Relaxed structures from a DFT study of the etch step CHF3(g) → CF2 (on 1 C and 1 Si) + F (on 1 Si) + H (on 1 C) (CHF3 breaking its C-F bond) on bare 4H-SiC(11-20)

They can include metastable forms and reference structures, such as a clean host or a free molecule. Learned potentials proposed many of the starting structures, and made any amorphous part.

A slab (C57F3HSi56), relaxed in r2SCAN+rVV10 with the first 48 atoms held:
117
Lattice="10.6518 0 0 0 10.0683 0 0 0 25" pbc="T T F"
C 5.323 3.176 6
C 10.648 3.176 6
C 0.009 8.21 6
C 5.334 8.21 6
C 3.58 0.685 6.093
C 8.906 0.686 6.093
C 1.751 5.72 6.093
C 7.077 5.72 6.093
Si 0.177 4.915 6.233
Si 5.503 4.915 6.233
Si 5.154 9.95 6.233
Si 10.48 9.95 6.233
Si 3.742 2.418 6.278
Si 9.068 2.418 6.278
Si 1.589 7.452 6.278
Si 6.915 7.453 6.278
Si 2.654 0.008 7.533
Si 7.98 0.009 7.532
C 0.896 0.635 7.545
C 6.222 0.635 7.545
Si 0.884 2.519 7.497
Si 6.21 2.519 7.497
Si 2.677 5.043 7.533
Si 8.003 5.043 7.533
C 4.435 5.669 7.545
C 9.761 5.669 7.545
Si 4.447 7.553 7.497
Si 9.773 7.553 7.497
C 2.646 3.164 7.559
C 7.971 3.164 7.558
C 2.685 8.198 7.559
C 8.011 8.198 7.559
C 3.536 0.614 9.109
C 8.862 0.615 9.109
Si 3.553 2.506 9.117
Si 8.879 2.507 9.117
C 0.009 3.133 9.095
C 5.335 3.133 9.095
Si 0.018 5.021 9.114
Si 5.344 5.021 9.114
C 1.795 5.648 9.109
C 7.121 5.649 9.109
Si 1.778 7.54 9.117
Si 7.104 7.542 9.118
C 5.322 8.167 9.095
C 10.648 8.167 9.095
Si 5.313 10.055 9.114
Si 10.639 10.055 9.114
C 0.886 0.616 10.646
C 6.211 0.616 10.649
Si 0.883 2.511 10.644
Si 6.209 2.509 10.644
C 2.66 3.143 10.644
C 7.985 3.144 10.644
Si 2.668 5.03 10.644
Si 7.994 5.031 10.645
C 4.445 5.652 10.643
C 9.771 5.651 10.645
Si 4.449 7.548 10.644
Si 9.774 7.547 10.645
C 2.671 8.177 10.644
C 7.998 8.178 10.646
Si 2.665 10.064 10.647
Si 7.987 10.065 10.645
C 3.538 0.614 12.182
C 8.861 0.613 12.183
Si 3.554 2.504 12.171
Si 8.879 2.505 12.17
C 0.008 3.133 12.194
C 5.335 3.132 12.193
Si 0.017 5.022 12.175
Si 5.344 5.02 12.171
C 1.793 5.649 12.18
C 7.12 5.649 12.181
Si 1.777 7.542 12.173
Si 7.102 7.542 12.174
C 5.322 8.168 12.19
C 10.646 8.167 12.196
Si 5.316 10.057 12.19
Si 10.639 10.055 12.177
C 0.902 0.635 13.745
C 2.647 3.164 13.727
C 7.97 3.164 13.729
C 4.433 5.668 13.735
C 9.759 5.67 13.746
C 2.686 8.199 13.728
C 8.006 8.196 13.74
Si 2.664 0.012 13.763
Si 7.975 0.008 13.761
C 6.214 0.627 13.766
Si 0.888 2.518 13.789
Si 6.208 2.512 13.786
Si 2.677 5.043 13.754
Si 8.001 5.043 13.758
Si 4.449 7.553 13.786
Si 9.77 7.554 13.796
Si 3.729 2.412 15.013
Si 9.081 2.422 14.997
Si 5.498 4.922 15.045
Si 6.899 7.445 15.015
Si 1.594 7.456 15.009
Si 0.18 4.92 15.053
Si 5.183 9.956 15.14
Si 10.486 9.951 15.056
C 3.588 0.682 15.202
C 8.913 0.693 15.195
C 1.753 5.722 15.196
C 7.077 5.71 15.205
C 0.004 3.181 15.287
C 5.314 3.181 15.288
C 0.011 8.212 15.291
C 5.318 8.194 15.28
F 6.133 0.301 16.876
H 6.394 2.314 17.088
C 6.262 1.452 17.746
F 5.142 1.496 18.432
F 7.268 1.155 18.532

A slab (C57F3HSi56), relaxed in r2SCAN+rVV10 with the first 48 atoms held:
117
Lattice="10.6518 0 0 0 10.0683 0 0 0 25" pbc="T T F"
C 5.323 3.176 6
C 10.648 3.176 6
C 0.009 8.21 6
C 5.334 8.21 6
C 3.58 0.685 6.093
C 8.906 0.686 6.093
C 1.751 5.72 6.093
C 7.077 5.72 6.093
Si 0.177 4.915 6.233
Si 5.503 4.915 6.233
Si 5.154 9.95 6.233
Si 10.48 9.95 6.233
Si 3.742 2.418 6.278
Si 9.068 2.418 6.278
Si 1.589 7.452 6.278
Si 6.915 7.453 6.278
Si 2.654 0.008 7.533
Si 7.98 0.009 7.532
C 0.896 0.635 7.545
C 6.222 0.635 7.545
Si 0.884 2.519 7.497
Si 6.21 2.519 7.497
Si 2.677 5.043 7.533
Si 8.003 5.043 7.533
C 4.435 5.669 7.545
C 9.761 5.669 7.545
Si 4.447 7.553 7.497
Si 9.773 7.553 7.497
C 2.646 3.164 7.559
C 7.971 3.164 7.558
C 2.685 8.198 7.559
C 8.011 8.198 7.559
C 3.536 0.614 9.109
C 8.862 0.615 9.109
Si 3.553 2.506 9.117
Si 8.879 2.507 9.117
C 0.009 3.133 9.095
C 5.335 3.133 9.095
Si 0.018 5.021 9.114
Si 5.344 5.021 9.114
C 1.795 5.648 9.109
C 7.121 5.649 9.109
Si 1.778 7.54 9.117
Si 7.104 7.542 9.118
C 5.322 8.167 9.095
C 10.648 8.167 9.095
Si 5.313 10.055 9.114
Si 10.639 10.055 9.114
C 0.886 0.617 10.644
C 6.21 0.616 10.649
Si 0.884 2.512 10.644
Si 6.208 2.51 10.645
C 2.66 3.143 10.645
C 7.985 3.144 10.644
Si 2.669 5.03 10.645
Si 7.994 5.03 10.645
C 4.446 5.651 10.645
C 9.771 5.651 10.645
Si 4.449 7.548 10.646
Si 9.774 7.546 10.645
C 2.671 8.178 10.645
C 7.998 8.178 10.646
Si 2.665 10.064 10.646
Si 7.987 10.065 10.645
C 3.538 0.614 12.18
C 8.863 0.614 12.181
Si 3.554 2.505 12.173
Si 8.879 2.506 12.169
C 0.008 3.134 12.193
C 5.335 3.131 12.195
Si 0.019 5.022 12.174
Si 5.343 5.02 12.175
C 1.794 5.649 12.181
C 7.12 5.648 12.18
Si 1.779 7.541 12.173
Si 7.101 7.541 12.171
C 5.322 8.169 12.194
C 10.648 8.167 12.196
Si 5.317 10.058 12.19
Si 10.64 10.055 12.173
C 0.9 0.636 13.739
C 2.644 3.164 13.731
C 7.971 3.16 13.73
C 4.433 5.672 13.743
C 9.759 5.668 13.745
C 2.685 8.2 13.732
C 8.009 8.196 13.735
Si 2.663 0.013 13.76
Si 7.975 0.008 13.754
C 6.216 0.628 13.762
Si 0.887 2.519 13.788
Si 6.207 2.513 13.796
Si 2.678 5.043 13.757
Si 8.001 5.039 13.755
Si 4.45 7.557 13.794
Si 9.77 7.552 13.793
Si 3.733 2.412 15.017
Si 9.071 2.42 15.003
Si 6.899 7.439 15.002
Si 1.591 7.456 15.011
Si 10.489 9.952 15.045
Si 0.176 4.915 15.052
Si 5.498 4.913 15.052
Si 5.18 9.966 15.136
C 3.582 0.68 15.196
C 8.909 0.683 15.204
C 1.747 5.722 15.197
C 7.076 5.71 15.196
C 5.314 3.178 15.284
C 10.649 3.175 15.287
C 0.007 8.214 15.294
C 5.329 8.205 15.292
F 5.998 0.576 16.872
H 7.803 9.712 17.052
C 7.006 10.058 17.713
F 6.405 9.121 18.408
F 7.39 0.969 18.498

A slab (C57F3HSi56), relaxed in r2SCAN+rVV10 with the first 48 atoms held:
117
Lattice="10.6518 0 0 0 10.0683 0 0 0 25" pbc="T T F"
C 5.323 3.176 6
C 10.648 3.176 6
C 0.009 8.21 6
C 5.334 8.21 6
C 3.58 0.685 6.093
C 8.906 0.686 6.093
C 1.751 5.72 6.093
C 7.077 5.72 6.093
Si 0.177 4.915 6.233
Si 5.503 4.915 6.233
Si 5.154 9.95 6.233
Si 10.48 9.95 6.233
Si 3.742 2.418 6.278
Si 9.068 2.418 6.278
Si 1.589 7.452 6.278
Si 6.915 7.453 6.278
Si 2.654 0.008 7.533
Si 7.98 0.009 7.532
C 0.896 0.635 7.545
C 6.222 0.635 7.545
Si 0.884 2.519 7.497
Si 6.21 2.519 7.497
Si 2.677 5.043 7.533
Si 8.003 5.043 7.533
C 4.435 5.669 7.545
C 9.761 5.669 7.545
Si 4.447 7.553 7.497
Si 9.773 7.553 7.497
C 2.646 3.164 7.559
C 7.971 3.164 7.558
C 2.685 8.198 7.559
C 8.011 8.198 7.559
C 3.536 0.614 9.109
C 8.862 0.615 9.109
Si 3.553 2.506 9.117
Si 8.879 2.507 9.117
C 0.009 3.133 9.095
C 5.335 3.133 9.095
Si 0.018 5.021 9.114
Si 5.344 5.021 9.114
C 1.795 5.648 9.109
C 7.121 5.649 9.109
Si 1.778 7.54 9.117
Si 7.104 7.542 9.118
C 5.322 8.167 9.095
C 10.648 8.167 9.095
Si 5.313 10.055 9.114
Si 10.639 10.055 9.114
C 0.886 0.617 10.645
C 6.212 0.618 10.643
Si 0.883 2.512 10.645
Si 6.209 2.513 10.644
C 2.66 3.143 10.645
C 7.985 3.144 10.645
Si 2.668 5.031 10.646
Si 7.994 5.031 10.645
C 4.445 5.652 10.645
C 9.771 5.651 10.645
Si 4.447 7.546 10.645
Si 9.776 7.546 10.645
C 2.671 8.177 10.649
C 7.998 8.178 10.644
Si 2.662 10.063 10.646
Si 7.99 10.065 10.644
C 3.535 0.613 12.184
C 8.865 0.615 12.179
Si 3.552 2.506 12.174
Si 8.881 2.507 12.172
C 0.01 3.132 12.194
C 5.334 3.134 12.194
Si 0.019 5.021 12.176
Si 5.343 5.023 12.176
C 1.796 5.648 12.181
C 7.12 5.648 12.181
Si 1.779 7.54 12.182
Si 7.103 7.54 12.171
C 5.321 8.168 12.196
C 10.649 8.167 12.193
Si 5.312 10.056 12.171
Si 10.641 10.054 12.176
C 0.896 0.632 13.75
C 6.228 0.639 13.734
C 2.645 3.163 13.732
C 7.972 3.164 13.732
C 4.433 5.671 13.748
C 9.759 5.668 13.744
C 2.682 8.194 13.75
C 8.012 8.199 13.725
Si 2.654 0.005 13.764
Si 7.984 0.009 13.753
Si 0.883 2.516 13.795
Si 6.211 2.522 13.789
Si 2.671 5.044 13.763
Si 8.003 5.043 13.757
Si 4.445 7.554 13.794
Si 9.774 7.552 13.79
Si 3.743 2.422 15.011
Si 9.069 2.416 15.012
Si 1.591 7.45 15.046
Si 6.923 7.456 15.007
Si 5.164 9.962 15.04
Si 0.18 4.915 15.054
Si 5.501 4.916 15.057
Si 10.476 9.941 15.058
C 3.589 0.688 15.2
C 8.904 0.683 15.197
C 1.751 5.711 15.203
C 7.073 5.724 15.196
C 5.325 3.177 15.289
C 10.647 3.175 15.288
C 0.002 8.203 15.284
C 5.345 8.222 15.292
F 2.393 8.189 17.186
H 4.369 8.311 17.554
F 3.574 6.519 17.956
C 3.478 7.844 17.97
F 3.193 8.248 19.201
